Calculated properties

At the HSE06 level, a neutral P self-interstitial in Y₈Ge₃PS₄ (R3̄m, #166) (32-atom simulation cell, with respect to the elemental phases) (remark: doubtful: it includes the strain energy of another functional's geometry) shows an E_form of 1.15 eV.